When the reaction O-GeH3* + NH3 → O-GeH2(NH2)* + H2 (co-reactant's ligand exchange; following O-H* + Ge2H6 → O-GeH3* + GeH4; the grafted Ge is bonded to one O of the surface; GeH3 = germyl) on α-cristobalite SiO₂(101) with a single-silanol density of 4.9 nm⁻² (in-plane supercell area of 1.63 nm²) is calculated with r²SCAN+rVV10, the Ge-N distance at the transition state (a bond that the reaction forms) is 1.98 Å, the H-O distance at the transition state (a bond that the reaction forms) is 1.79 Å, the H-H distance at the transition state (a bond that the reaction forms) is 0.97 Å, the N-H distance at the transition state (a bond that the reaction breaks) is 1.04 Å, the O-H distance at the transition state (a bond that the reaction breaks) is 1.26 Å and the Ge-H distance at the transition state (a bond that the reaction breaks) is 1.96 Å.
We ran r²SCAN+rVV10 on the reaction GeH4(g) → GeH3* + H* (dissociative adsorption; GeH3 goes to the N atom and H to the In atom) at two bonded surface atoms (bare In and bare N) on InN(112̄0) surface without adsorbates (A = 1.40 nm² per surface cell) and found that its Ge-N distance at the transition state (a bond that the reaction forms) is 2.05 Å, its H-In distance at the transition state (a bond that the reaction forms) is 2.12 Å, its Ge-H distance at the transition state (a bond that the reaction breaks) is 1.71 Å and its lower bound on the transition state's imaginary frequency is 227 cm-1.